1. aqueous cleavage of the Si-Si bond of SiF3-SiH2PH2 (a cluster model of phosphorus-doped silicon) by HF2⁻, 3 added explicit waters, c(etchant) = 1 mol/L, along the associative path: ωB97M-V/C-PCM//B3LYP-D4 (remark: this method missed its lab check; the change with temperature is unreliable) log10 of the Eyring rate constant per bond (s⁻¹) at 80 °C and 1 M etchant 3.8
2. breaking of the germanium-germanium bond in Ge(GeH3)3-GeH3 (a molecular model of germanium) by the NH2O⁻ ion in water, explicit solvation by 3 extra waters, 1 molar etchant, direct channel, not via an adduct: r2SCAN-D4/SMD//B3LYP-D4 (remark: this method missed its lab check; the change with temperature is unreliable; ωB97M-V's barriers for Ge and SiGe are far above those from measured etch rates) log10 of the Eyring rate constant per bond (s⁻¹) at 80 °C and 1 M etchant -6.8